According to r2SCAN+rVV10, RbNaIrBr₆ [No. 149] has a magnetic moment of 0.0 μB/atom.
According to HSE06 hybrid DFT, K₂TiSb₂S₆ [No. 12] has a calculated least direct gap of 1.21 eV, a calculated band gap with spin-orbit coupling of 1.12 eV and a calculated least direct gap with spin-orbit coupling of 1.19 eV.
According to r2SCAN meta-GGA, HfPt₅Zn₄ [No. 123] has a calculated band gap with spin-orbit coupling of 0.00 eV.
According to r2SCAN meta-GGA, LaRu₂P [No. 63] has a bulk modulus of 144 GPa.
According to r2SCAN meta-GGA, Y4CoIr [C2/c] has a sizes of spin moments (with spin-orbit coupling, Co) of 1.13 μB and a net spin moment (with spin-orbit coupling) of 0.11 μB per formula unit.
According to r2SCAN meta-GGA, Pt₂Ga [No. 62] has a calculated band gap with spin-orbit coupling of 0.00 eV.
According to r2SCAN meta-GGA, Sc₈Fe₂Al [No. 12] has a formation energy of 0.0 eV/atom.
At the r2SCAN+U shifted to the HSE06 gap level, Ba₃Al₂UO₈ [No. 164] shows a refractive index at long wavelengths of 1.86, an electronic permittivity of 3.46, a refractive index at 589 nm of 1.89, a birefringence at long wavelengths of 0.048, a birefringence at 589 nm of 0.049 and a Abbe number of 37.
According to r2SCAN+rVV10, Zn₂PI [No. 122] has a calculated least direct gap with spin-orbit coupling of 2.26 eV.
At the r2SCAN meta-GGA level, NpRh₂Si₂ [No. 139] shows a sizes of spin moments (with spin-orbit coupling, Np) of 3.45 μB.
According to r2SCAN meta-GGA, UNiB₄ [No. 139] has a largest spin moment within a sphere of 1.75 μB.
At the r2SCAN+rVV10 level, RbLaCdTe₃ [No. 63] shows an electrons per atom (filled shells, Rb 4p) of 6.0, a band centre from the valence band top (filled shells, Rb 4p) of -10.88 eV, an electrons per atom (filled shells, La 5d) of 1.9, an electrons per atom (filled shells, La 4f) of 0.2, a band centre from the valence band top (filled shells, La 4f) of -0.79 eV and an electrons per atom (filled shells, Cd 4d) of 10.
At the r2SCAN meta-GGA level, Y2PtCu3Al4 [P-4m2] shows an interband ε2 (3 eV) of 8.1 and an interband ε2 (5 eV) of 8.1.
At the r2SCAN meta-GGA level, YRuGa [Pnma] shows an elastic constant (C11) of 146 GPa, an elastic constant (C12) of 80.3 GPa, an elastic constant (C13) of 89.9 GPa, an elastic constant (C22) of 186 GPa, an elastic constant (C23) of 105 GPa and an elastic constant (C33) of 166 GPa.
According to r2SCAN meta-GGA, Sc₄IrZn₂Al [No. 166] has an electrons per atom (filled shells, Sc 3d) of 2.0, a band centre from the Fermi level (filled shells, Sc 3d) of -1.98 eV, an electrons per atom (filled shells, Ir 5d) of 8.1, a band centre from the Fermi level (filled shells, Ir 5d) of -2.94 eV, an electrons per atom (filled shells, Zn 3d) of 9.9 and a band centre from the Fermi level (filled shells, Zn 3d) of -7.38 eV.
According to r2SCAN shifted to the HSE06 gap, KZrVO₅ [No. 15] has a refractive index at long wavelengths of 1.96, an electronic permittivity of 3.86, a refractive index at 589 nm of 2.02, a birefringence at long wavelengths of 0.096, a birefringence at 589 nm of 0.104 and a Abbe number of 24.
At the r2SCAN meta-GGA level, Co₅AuS₈ [No. 216] shows a states at Fermi level with spin-orbit coupling of 0.30 per eV per atom.
According to r2SCAN meta-GGA, HfNbRu₂ [No. 123] has a colour CIELAB (L*) of 78, a colour CIELAB (a*) of -1, a colour CIELAB (b*) of -1 and a colour CIELAB (C*) of 2.
According to r2SCAN meta-GGA, Ta₃Nb₂Pt [No. 123] has a shear modulus of 55.8 GPa, a Young's modulus of 154 GPa, a Poisson ratio of 0.38, a density of 14.6 g/cm³, a hydrostatic bulk modulus of 214 GPa and a universal anisotropy index of 0.19.
According to r2SCAN+U shifted to the HSE06 gap, RbCoInF₆ [No. 15] has a refractive index at long wavelengths of 1.44, an electronic permittivity of 2.08, a refractive index at 589 nm of 1.45, a birefringence at long wavelengths of 0.019, a birefringence at 589 nm of 0.020 and a Abbe number of 61.
According to r2SCAN meta-GGA, the 155Gd Mössbauer spectrum of MgCu4Sn-type GdMgNi₄ has an isomer shift against a source in SmPd3 (Gd) of 0.18 mm/s and a quadrupole coupling (Gd) of 0.00 mm/s.
According to r2SCAN meta-GGA, BaCaGa₄ [No. 44] has an elastic constant (C11) of 87.7 GPa, an elastic constant (C12) of 24.3 GPa, an elastic constant (C13) of 26.5 GPa, an elastic constant (C22) of 89.3 GPa, an elastic constant (C23) of 28.6 GPa and an elastic constant (C33) of 73.0 GPa.
According to r2SCAN meta-GGA, Sc₃MgHf [No. 11] has a states at the Fermi level per eV per atom of its element (Sc 3d) of 0.99 and a states at the Fermi level per eV per atom of its element (Hf 5d) of 1.06.
At the r2SCAN meta-GGA level, LaO(OH) [P21/m] shows a nearest neighbours (O–H) of 0.96 Å and a nearest neighbours (La–O) of 2.40 Å.